formula & system & functional & remark & result \\
\hline
clean (0001) facet of Co & MoCl5 adsorbed on a full inhibitor layer of butylphosphonic acid (bound by BuPO3H2 → PC4H10O3* + ½ H2; 5.4 per nm²), less one molecule per cell,, 1.47 nm² supercell & r²SCAN+rVV10 & it binds more strongly between the inhibitors; the adsorbed precursor is ionized, so this holds only at about one per cell & shortest distance from the molecule's Cl to an inhibitor's H 2.62 Å; height of the precursor's Mo above the undisturbed layer's top heavy atom 1.1 Å; net Bader charge of the adsorbed molecule -0.62 e \\
clean (111) facet of Cu & HfCl4 adsorbed on a full inhibitor layer of imidazole (bound by imidazole → C3H3N2* + ½ H2; 6.1 per nm²), less one molecule per cell,, 1.48 nm² supercell & r²SCAN+rVV10 & - & shortest distance from the molecule's Cl to an inhibitor's H 2.51 Å; shortest distance from the molecule's Hf to an inhibitor's C 2.49 Å; height of the precursor's Hf above the undisturbed layer's top heavy atom 1.5 Å; net Bader charge of the adsorbed molecule -0.19 e \\
hydroxylated hexagonal La$_2$O$_3$(0001) slab with a surface OH concentration of 10.0 nm⁻² & MoCl5 adsorbed on a full inhibitor layer of butanethiol (bound by BuSH + OH* → C4H9S* + H2O; 5.8 per nm²), 1.20 nm² supercell & r²SCAN+rVV10 & the slab has a lower form; the surface has many forms, and lower ones may exist & shortest distance from the molecule's Cl to an inhibitor's H 2.95 Å; height of the precursor's Mo above the undisturbed layer's top heavy atom 3.0 Å; net Bader charge of the adsorbed molecule -0.21 e \\
bare (100) face of TiN & MoCl5 adsorbed on a full inhibitor layer of octylphosphonic acid (bound by OctPO3H2 → PC8H18O3* + ½ H2; 5.0 per nm²), less one molecule per cell,, 1.78 nm² supercell & r²SCAN+rVV10 & the adsorbed precursor is ionized, so this holds only at about one per cell & shortest distance from the molecule's Cl to an inhibitor's H 2.70 Å; height of the precursor's Mo above the undisturbed layer's top heavy atom -0.2 Å; net Bader charge of the adsorbed molecule -0.58 e \\
amorphous Al2O3 with 7.2 F per nm² & MoCl5 adsorbed on a full inhibitor layer of aniline (bound by aniline → aniline*; 0.9 per nm²), 1.11 nm² cell & r²SCAN+rVV10 & one patch of a glass that a learned potential made; the slab has a lower form & shortest distance from the molecule's Cl to an inhibitor's H 2.47 Å; shortest distance from the molecule's Mo to the surface's F 2.20 Å; height of the precursor's Mo above the undisturbed layer's top heavy atom 0.5 Å; net Bader charge of the adsorbed molecule -0.04 e \\